DFT results

Cu5AlO4 (P1)
functional: r2SCAN
density: 6.38 g/cm^3
formation energy ΔE_cp relative to the most competing phases: 47 meV atom⁻¹
cohesive energy: 4.62 eV atom⁻¹
DOS at E_F: 0.08 per eV per atom

YThPaAs4 (I212121)
functional: r2SCAN+rVV10
E_form: -1.44 eV atom⁻¹

Mg5O3Se2 (P-42m)
functional: r2SCAN+rVV10
E_form: -2.26 eV atom⁻¹

Cr (Im-3m)
functional: r2SCAN
shear modulus of elasticity: 122 GPa
elastic modulus (E): 266 GPa
experimental value: shear modulus = 117 GPa (bcc), Young's modulus = 280 GPa (293 K)

CaAlSn5 (Cmc21)
functional: r2SCAN
calculated electronic band gap: 0.00 eV

BiMg3O5 (P-1)
functional: r2SCAN+rVV10
density: 5.93 g/cm^3
formation energy ΔE_cp relative to the most competing phases: 47 meV atom⁻¹
cohesive energy: 4.83 eV atom⁻¹

Al5N4 (I-4m2)
functional: r2SCAN
average volume per atom: 11.3 A^3/atom

CaYTi2O6 (Pc)
functional: r2SCAN+U
max. atomic moment: 0.61 Bohr magnetons
saturation magnetization: 0.10 T
energy change from FM to the most stable non-FM ordering: 3 meV per magnetic atom

Fe7B3 (P63mc)
functional: PBEsol
density: 7.80 g/cm^3
formation energy ΔE_cp relative to the most competing phases: 56 meV atom⁻¹
DOS at E_F: 0.74 per eV per atom

Ca2Cu5N3 (Pmm2)
functional: r2SCAN
density: 5.55 g/cm^3
formation energy ΔE_cp relative to the most competing phases: 44 meV atom⁻¹
cohesive energy: 4.15 eV atom⁻¹
DOS at E_F: 0.18 per eV per atom

RbSnAs (P63mc)
functional: HSE06 with spin-orbit coupling
calculated electronic band gap: 0.62 eV

(111) Ni6CuGa surface (P4/mmm)
functional: r2SCAN
surface energy per unit area: 2.11 J m⁻²